Computed values

At the transition-state theory on optB88-vdW//r2SCAN+rVV10 level, diethylzinc adsorbed on a full inhibitor layer of aniline (bound by aniline + OH* → C6H6N* + H2O; 4.2 per nm²), less one molecule per cell, on amorphous HfO2 with 6.7 OH per nm² (1.19 nm² cell, gas at 10 Pa) (remark: not checked against measurements; one patch of a glass that a learned potential made; with estimated vibrations) shows a log₁₀ of the equilibrium fractional surface coverage of the undissociated molecule at 250 °C, reactions excluded of -5.9.
According to optB88-vdW//r2SCAN+rVV10, the reaction C6H9* + H2 → BuCCH + H* at a full inhibitor layer of 1-hexyne (bound by BuCCH → C6H9* + ½ H2; 5.6 per nm²) on clean TiN (100) facet (lateral cell area: 1.78 nm²) (remark: r2SCAN+rVV10 missed its lab check on layers' densities and losses) has an energy barrier with respect to the adsorbed state of 0.68 eV, a transition-state energy relative to the separated reactants of 0.38 eV, an adsorbed-product state energy with respect to the isolated reactants of 0.20 eV, a reaction energy from the separated reactants to the separated products of 1.79 eV, an E(separated products) − E(separated reactants), with the surface annealed of 1.22 eV and a gaseous product desorption energy of 1.59 eV.